Calculated properties

reaction CN* → C* + N* on Si-terminated tetragonal MoSi2(112); harmonic transition-state theory on r2SCAN+rVV10//rev-vdW-DF2 (remark: the same calculation in rev-vdW-DF2 missed its lab check on barriers; the surface itself rearranges; a much lower path may exist); log10 of the forward rate constant in s⁻¹ (200 °C) -10.4; log10 of the forward rate constant in s⁻¹ (300 °C) -6.6; log10 of the forward rate constant in s⁻¹ (400 °C) -4.0; log10 of the backward rate constant in s⁻¹ (300 °C, per site at unit coverages) -6.0
CH3Br* → CH3* + Br* on the Si-terminated NbSi2(10-12) surface; harmonic transition-state theory on rev-vdW-DF2 (remark: this method missed its lab check on barriers); log10 of the forward rate constant in s⁻¹ (200 °C) 7.0; log10 of the forward rate constant in s⁻¹ (300 °C) 8.1; log10 of the forward rate constant in s⁻¹ (400 °C) 8.9; log10 of the backward rate constant in s⁻¹ (300 °C, per site at unit coverages) -7.9; log10 of the reaction probability per collision from the gas (300 °C) -3.0
dissociation step CH2CHC(ad) → CH2(ad) + CHC(ad) on Co/Si-terminated CoSi(100) precovered with 15.4 × 10¹⁴ Si atoms/cm², lateral cell area: 1.17 nm²; harmonic transition-state theory on optB88-vdW//rev-vdW-DF2 (remark: the same calculation in rev-vdW-DF2 missed its lab check on clean surfaces' barriers; the barrier may be too high, as the path starts above the reactants' lowest state); log10 of the forward rate constant in s⁻¹ (200 °C) -14.4; log10 of the forward rate constant in s⁻¹ (300 °C) -9.7; log10 of the forward rate constant in s⁻¹ (400 °C) -6.4
reaction Co(EtCp)2* + H* → Co(EtCp)* + EtCpH* on Al/Co-terminated CoAl(110), EtCpH: 1-ethylcyclopentadiene; harmonic transition-state theory on rev-vdW-DF2 (remark: this method missed its lab check on barriers; DFT didn't follow the whole path); log10 of the forward rate constant in s⁻¹ (200 °C, per site at unit coverages) -0.6; log10 of the forward rate constant in s⁻¹ (300 °C, per site at unit coverages) 1.8; log10 of the forward rate constant in s⁻¹ (400 °C, per site at unit coverages) 3.5; log10 of the backward rate constant in s⁻¹ (300 °C, per site at unit coverages) -6.4
the reaction CH2NH* → CH2* + NH* on Si-terminated MnP-type RhSi(011) (axes b < a < c); harmonic transition-state theory on RPBE//rev-vdW-DF2; log10 of the forward rate constant in s⁻¹ (200 °C) -1.9; log10 of the forward rate constant in s⁻¹ (300 °C) 0.9; log10 of the forward rate constant in s⁻¹ (400 °C) 2.8; log10 of the backward rate constant in s⁻¹ (300 °C, per site at unit coverages) 5.9; log10 of the reaction probability per collision from the gas (300 °C) -10.7
TaBr2(a) + H(a) → TaBr(a) + HBr(a) on TaSi2(10-12) (Si-terminated); harmonic transition-state theory on optB88-vdW//rev-vdW-DF2 (remark: the same calculation in rev-vdW-DF2 missed its lab check on barriers); log10 of the forward rate constant in s⁻¹ (200 °C, per site at unit coverages) -3.0; log10 of the forward rate constant in s⁻¹ (300 °C, per site at unit coverages) -0.2; log10 of the forward rate constant in s⁻¹ (400 °C, per site at unit coverages) 1.8; log10 of the backward rate constant in s⁻¹ (300 °C, per site at unit coverages) 11.2
reaction Mo(PhEt)2* + O* → Mo(PhEt)* + cyclo[C(CH2CH3)(O)CHCHCHCHCH]* on Mo(110), PhEt: ethylbenzene; harmonic transition-state theory on rev-vdW-DF2 (remark: this method missed its lab check on barriers; the path may rise further; only an estimate, as no saddle converged); log10 of the forward rate constant in s⁻¹ (200 °C, per site at unit coverages) -3.0; log10 of the forward rate constant in s⁻¹ (300 °C, per site at unit coverages) -0.3; log10 of the forward rate constant in s⁻¹ (400 °C, per site at unit coverages) 1.5; log10 of the backward rate constant in s⁻¹ (300 °C, per site at unit coverages) -13.5
elementary step BHCl2* + * → BCl2* + H* on Ru(0001); harmonic transition-state theory on rev-vdW-DF2 (remark: this method missed its lab check on barriers); log10 of the forward rate constant in s⁻¹ (200 °C) 12.3; log10 of the forward rate constant in s⁻¹ (300 °C) 12.5; log10 of the forward rate constant in s⁻¹ (400 °C) 12.7; log10 of the backward rate constant in s⁻¹ (300 °C, per site at unit coverages) 12.1; log10 of the reaction probability per collision from the gas (300 °C) 0.0